{"formula": "InGaZnO₄ (amorphous)", "case": "O atom (neighbours Ga at 1.96 Å (which has 4 O), Ga at 2.00 Å (4 O), Ga at 2.02 Å (5 O), In at 2.17 Å (5 O); 2.41 Å from the defect) at an O vacancy (charge +2; the missing O was bonded to 1 In, 2 Ga and 1 Zn; nearest metals In at 2.3 Å, Zn at 2.3 Å, Ga at 2.4 Å, Ga at 2.7 Å and Ga at 2.9 Å)", "xc": "LAK on r²SCAN geometries", "remark": "such values missed their lab check; a learned potential made the glass; includes a lasting rearrangement of the glass", "C_Q(¹⁷O) [MHz]": -2.91, "electric field gradient asymmetry parameter": 0.04}